Simulation summary

[RPBE//rev-vdW-DF2] the reaction N2H4* + O* → NH2NH* + OH* on Ru(0001) precovered with 11.8 O per nm², 1.02 nm² cell (remark: the barrier may be too low, as DFT didn't follow the whole path): activation barrier from reactants adsorbed at infinite separation = 0.99 eV, E_a of the reverse step, with the products adsorbed apart as the reference = 1.08 eV, ΔΔE_TS (covered − clean, each vs. gas phase) = 1.78 eV
[r2SCAN+rVV10//rev-vdW-DF2] the reaction cyclo[C(CHC)CHCHCHCHCH]* + O* → cyclo[C(CC)CHCHCHCHCH]* + OH* on Mo(111) (remark: the same calculation in rev-vdW-DF2 missed its lab check): activation barrier from reactants adsorbed at infinite separation = 1.51 eV